Calculated properties

HSE06 ΔSCF on r2SCAN+rVV10 geometries gives a Ge atom (in Cl3Ge; bonded to 3 Cl, and to Si of the surface) of reacted GeCl4 (split into Cl3Ge (on Si) and Cl (on Si)) on Si(100)-(2×1) with one OH and one H coadsorbed on each dimer in a non-alternating arrangement along the row (coverage 0.85 per nm²) (remark: not checked against measurements; the surface is metastable, as it has a lower form; includes a rearrangement of the slab; a 3p hole stands in for the 3d one; other products may be lower) a germanium 3d5/2 core-electron binding energy shift (ΔCEBE) from Ge bonded to 4 Cl in gaseous GeCl₄ of -3.33 eV.